Calculated properties

tetragonal PtPd4Cu4(110) surface (space group No. 139), 11.4 Å film; r2SCAN+SOC; workfunction: 4.92 eV
monoclinic Y3Ag3Ga8 (space group No. 12), La_Y defect (17-fold site), 1 in 6; DFT (PBEsol); DOS within ~0.4 eV of EF: 0.292 states/eV per atom
cubic Cu3AsS4 (space group No. 215), V_S⁰ defect, 32-atom cell, from the pure elements; MACE-MPA-0 (machine-learned potential); defect formation enthalpy ΔHf: 0.71 eV
Na2Ga2GeS6 (space group Fdd2), neutral Ga vacancy, 44-atom cell; hybrid DFT (HSE06); mean radial displacement of the defect's first coordination shell (positive outward): -0.430 Å; largest displacement magnitude among host-lattice atoms: 0.996 Å